Task: estimate the DFT (LDA) result for a neutral In-on-Sb antisite defect in tetragonal In3SbSe2 (space group I4/mmm) (pure-element reservoirs, 30-atom supercell) (remark: doubtful: it includes the strain energy of another functional's geometry).
Answer: E_form 0.4 eV

Task: estimate the DFT (LDA) result for a neutral Ga interstitial in GaBAs2 (space group I-42d) (64-atom cell, from the pure elements) (remark: doubtful: it includes the strain energy of another functional's geometry).
Answer: E_form 3.9 eV